{"compound": "the aqueous equilibrium [Ag(CN)3]²⁻ + CN⁻ ⇌ [Ag(CN)4]³⁻", "system": "ligand, in any protonation state: cyanide", "method": "ωB97M-V/C-PCM//B3LYP-D4 with no outer waters", "remark": "the same calculation in ωB97M-V/SMD missed its lab check", "base-10 logarithm of the binding constant K at 25 °C": -3.5}
{"compound": "reaction WHF4(g) → WF4(g) + H(g)", "method": "ωB97M-V//ωB97X-D3(BJ)", "remark": "not checked against measurements", "energy required to break the bond at T = 0 K [eV]": 2.28}
{"compound": "aqueous conversion of [Cd(H2O)7]²⁺ (capped trigonal prismatic, singlet) to [Cd(H2O)6]²⁺ (octahedral, singlet)", "system": "balanced by liquid water", "method": "ωB97M-V/SMD//B3LYP-D4 with 12 explicit outer waters and a learned potential's vibrations", "remark": "not checked against measurements; unsure by about 10 kJ/mol", "standard free energy change ΔG° at 25 °C [kJ mol⁻¹]": 0.0}
{"compound": "Cl atom transfer from adsorbed SiCl4 to the Si-terminated NbSi2(10-12) surface, leaving SiCl3*", "method": "r2SCAN+rVV10//rev-vdW-DF2", "remark": "not checked against measurements", "reaction energy relative to isolated adsorbed species, without coadsorbate interactions [eV]": -1.10}
{"compound": "amorphous InGaZnO4 surface with OH at an areal density of 6.9 nm⁻²", "system": "Ta atom (bonded to 5 N, and to O of the surface) of intact adsorbed Ta(NMe2)5, coverage 0.86 per nm²", "method": "r2SCAN ΔSCF on r2SCAN+rVV10 geometries", "remark": "not checked against measurements; one small patch, and a learned potential made the glass; the surface is metastable, as it has a lower form; at best metastable, as a reacted form is lower; less sure for a transition metal in a compound", "core-level Ta 4f7/2 binding-energy shift (relative to Ta bonded to 5 N in gaseous Ta(NMe2)5) [eV]": 0.17, "initial-state part of the Ta 4f7/2 shift (relative to Ta bonded to 5 N in gaseous Ta(NMe2)5) [eV]": 1.04, "final-state (screening) part of the Ta 4f7/2 shift (relative to Ta bonded to 5 N in gaseous Ta(NMe2)5) [eV]": -0.87}
{"compound": "a-SiO2 slab with 4.1 surface OH per nm²", "system": "reaction O-H* + RuO4 → O-RuO3(OH)* at a full inhibitor layer of trimethoxy(phenyl)silane (bound by SiPh(OMe)3 + H* → SiC8H11O2* + CH4O; 2.1 per nm²), 1.45 nm² cell, gas at 10 Pa", "method": "transition-state theory on optB88-vdW//r2SCAN+rVV10", "remark": "not checked against measurements; one patch of a glass that a learned potential made; the product can fall back, so it assumes a further step that takes 1 s; the slab has a lower form; with estimated vibrations", "common logarithm of the net per-site reaction rate in s⁻¹ at 150 °C, competition from other reactions ignored": -20.8, "common logarithm of the net per-site reaction rate in s⁻¹ at 250 °C, competition from other reactions ignored": -19.2, "common logarithm of the net per-site reaction rate in s⁻¹ at 350 °C, competition from other reactions ignored": -18.0}
{"compound": "gas-phase oxidative addition Rh(MeCp) + NH3 → RhH(MeCp)(NH2)", "method": "PBE0-D3(BJ)//ωB97X-D3(BJ)", "remark": "the same calculation in ωB97M-V missed its lab check on transition metals' reaction enthalpies", "heat of reaction ΔH at 298 K [kJ mol⁻¹]": -125.3}
{"compound": "surface decomposition of CH2OH* to CHOH* + H* on the Al termination of θ-CuAl2(001)", "method": "optB88-vdW//rev-vdW-DF2", "remark": "the same calculation in rev-vdW-DF2 missed its lab check", "forward activation barrier from the adsorbed reactant [eV]": 1.55}
{"compound": "single Si-for-Ru substitution 4.3 Å under the terminating Al plane of RuAl(100)", "method": "rev-vdW-DF2", "signed vertical distance of Si above the clean slab's top atoms [Å]": -4.33, "off-site relaxation distance of silicon [Å]": 0.02, "d_min(Si–Al) [Å]": 2.69, "d_min(Si–Ru) [Å]": 2.85, "Bader charge of the silicon atom [e]": -0.76, "maximum displacement of the host atoms [Å]": 0.17}
{"compound": "the reaction Co(CH3N(CH2)CH2CH2N(CH3)CH3)Cl2* → CoCl2* + CH3N(CH2)CH2CH2N(CH3)CH3* on Co/Si-terminated CoSi(100)", "method": "RPBE//rev-vdW-DF2", "remark": "no saddle, as the path falls straight to the products; the top lies below the separated reactants or products", "E_max(proposed path) − E(adsorbed reactant) [eV]": -0.26}
{"compound": "aqueous-phase scission of the Si-O linkage by HF with H3O⁺ in the Si(OSiH3)2(CH3)-OSiH3 cluster representing a low-κ organosilicate dielectric", "system": "3 further explicit waters, etchant at 1 mol/L, its parts already together, direct path with no adduct", "method": "DLPNO-CCSD(T)/CBS//B3LYP-D4 plus ωB97M-V/SMD solvation", "remark": "this method missed its lab check", "ΔG‡ at 25 °C (maximum rise in G from the reactants or any prior minimum) [kJ mol⁻¹]": 91.7, "log₁₀(k_TST/s⁻¹) per bond (25 °C, [preassociated etchant] = 1 M)": -3.3}
{"compound": "SiGe (F-43m) with Sb on 1.56% of the Si sites (3.7×10²⁰ cm⁻³)", "system": "ordered alloy, periodic array of neutral dopants, at the undoped r2SCAN lattice, no spin-orbit coupling", "method": "TASK on r2SCAN geometries", "remark": "not checked against measurements", "height of the Fermi level above the conduction band bottom [eV]": 0.145}
{"compound": "wurtzite-type Zn0.67Mg0.33O containing Y at 8.33% of cation sites and charge-balancing cation vacancies at 4.17% of cation sites", "system": "stress-free, one quasi-random Zn26Mg16Y4O48 cell", "method": "r2SCAN+rVV10", "effective coordination of Zn atoms": 4.0, "average bond length of Zn [Å]": 1.973, "effective coordination of Mg atoms": 4.0, "average bond length of Mg [Å]": 1.968, "effective coordination of Y atoms": 4.6, "average bond length of Y [Å]": 2.203}
{"compound": "fragmentation of gas-phase CH2FCH=CH2 into neutral CH2FCHCH and the atomic hydrogen anion upon electron capture", "system": "parent molecule: 3-fluoropropene", "method": "B2GP-PLYP-D3(BJ)//ωB97X-D3(BJ)", "remark": "not checked against measurements", "thermodynamic threshold (T = 0 K) [eV]": 4.18}
{"compound": "non-crystalline In–Ga–Zn oxide with [In]:[Ga]:[Zn] = 1:2:1", "system": "O atom (bonded to 2 In and 1 Ga; 2.76 Å from the defect) at an O vacancy (charge 0; the missing O was bonded to 1 In, 1 Ga and 1 Zn; nearest metals Ga at 1.6 Å, Zn at 1.8 Å, In at 2.0 Å, Zn at 3.4 Å and Ga at 3.5 Å)", "method": "LAK on r2SCAN geometries", "remark": "such values missed their lab check; a learned potential made the glass", "¹⁷O C_Q [MHz]": -3.35}
{"compound": "gas-phase dissociation WCp2⁺ → WCp⁺ + Cp", "method": "ωB97M-V//ωB97X-D3(BJ)", "remark": "not checked against measurements; a ground state's spin is unsure", "D(0 K) [eV]": 6.52}